1. AsHLi2Sr (No. 63): SG4 bulk modulus K 40 GPa
2. Si2Ti2W (No. 127): PET-MAD-S 1.6 (machine-learned potential) bulk modulus K 172 GPa
3. Au4Mn3 (No. 139): PET-OMat-S (machine-learned potential) (remark: not the ground state) bulk modulus K 100 GPa
4. Ta2NbAsP2 (Amm2): PET-MAD-S 1.6 (machine-learned potential) bulk modulus K 170 GPa
5. ScAuCuGa (F-43m): PBEsol bulk modulus K 123 GPa
6. Pb8SeTe7 (No. 42): PET-OMAD-S (machine-learned potential) bulk modulus K 39 GPa
7. Zr3FeAl3Si2 (P-62m): PET-OMat-S (machine-learned potential) bulk modulus K 128 GPa
8. CaMgYZn (F-43m): PBEsol bulk modulus K 42 GPa